{"formula": "GaAl2NP2", "sg": "P3m1", "case": "+0.5% biaxial strain in the (0001) plane", "xc": "r²SCAN", "strain energy [meV atom⁻¹]": 0.557, "half-trace of the in-plane stress tensor (compression negative) [GPa]": 1.116}
{"formula": "InAl3Sb4", "sg": "I-42m", "case": "+1% biaxial strain in the (100) plane", "xc": "r²SCAN", "strain energy [meV atom⁻¹]": 1.531, "half-trace of the in-plane stress tensor (compression negative) [GPa]": 0.788}